Computed values

Q: What does DFT (r2SCAN) give for Sr2CoH5 (I4mm, no. 107)?
A: The formation energy per atom is -0.53 eV per atom.

Q: What does DFT-PBE give for TiCrB3 (Cmcm)?
A: The B0 is 271 GPa.

Q: What does r²SCAN+U give for CoScAlO4 (Imma)?
A: The crystallographic density Dx is 4.32 g/cc and the E_hull (compound itself excluded from the hull) is 64 meV atom⁻¹.

Q: What does r²SCAN+U give for LiFe4AlO8 (C2/m, no. 12)?
A: The formation energy per atom is -2.06 eV per atom.